Computed values

With MS2, we obtain for Y₂ZnIn [Amm2] (remark: doubtful: it includes the strain energy of another functional's geometry) a total energy with respect to the P4/mmm structure of 46.03 meV atom⁻¹.
Calculations on Pb2HfNbO6 [I4mm] with LDA (remark: doubtful: it includes the strain energy of another functional's geometry) yield a total energy with respect to the P4/mmm structure of 1.59 meV atom⁻¹.